Compound, Case, Functional, Remark, ⟨d⟩ of the stretching bonds [Å]
"hydroxylated α-Al2O3(0001), with 15.3 bridging OH per nm²", "band of the Hf-O stretch of O bonded to two Al and Hf (mixed with the skeletal bend at Al bonded to six O; Al-O stretch of O bonded to two Al and Hf; one mode per cell) at the reacting site after the step O-H* + HfI4 → O-HfI3* + HI, 1.4 nm² cell", PBEsol, the product may have lower forms, 1.951